crystal, symmetry, case, theory, remark, result
Nb5Te4, "I4/m, No. 87", in the unit cell of Nb5Se4, LDA, -, electronic DOS in a window of about ±0.2 eV centered on the Fermi energy 0.581 states/eV per atom
CoPt3Cu2, P3m1, -3% biaxial strain in the (11-20) plane, revPBE, -, electronic DOS in a window of about ±0.2 eV centered on the Fermi energy 0.734 states/eV per atom; spin polarization near the Fermi level -40.63 %; maximum atom-resolved spin moment 1.832 Bohr magnetons
FeCo2Ni, "Pmmm, No. 47", -, PBE, -, electronic DOS in a window of about ±0.2 eV centered on the Fermi energy 1.104 states/eV per atom; Fermi velocity averaged over the Fermi surface 2.581 10⁵ m/s; spin polarization near the Fermi level -69.82 %; maximum atom-resolved spin moment 2.467 Bohr magnetons
Sn2ScIn, "Fm-3m, No. 225", -, PBEsol, -, electronic DOS in a window of about ±0.2 eV centered on the Fermi energy 1.066 states/eV per atom
CdCrSe2, "R3m, No. 160", -1% strain applied along the [11-20] axis, PBE, -, electronic DOS in a window of about ±0.2 eV centered on the Fermi energy 0.501 states/eV per atom; Fermi velocity averaged over the Fermi surface 3.075 10⁵ m/s; spin polarization near the Fermi level 100 %; maximum atom-resolved spin moment 3.962 Bohr magnetons
ReSSe, "P63mc, No. 186", pressure: 4 GPa, PBE+D3(BJ), "doubtful: the k-mesh, or the interpolation on it, may be too coarse", electronic DOS in a window of about ±0.2 eV centered on the Fermi energy 0.668 states/eV per atom
ordered Ti0.5Hf0.5Si, "Pmm2, No. 25", in the unit cell of TiTaSi2, rSCAN, -, electronic DOS in a window of about ±0.2 eV centered on the Fermi energy 0.513 states/eV per atom; Fermi velocity averaged over the Fermi surface 4.368 10⁵ m/s
PtCuIn, F-43m, -, PBE, -, electronic DOS in a window of about ±0.2 eV centered on the Fermi energy 0.400 states/eV per atom; Fermi velocity averaged over the Fermi surface 9.678 10⁵ m/s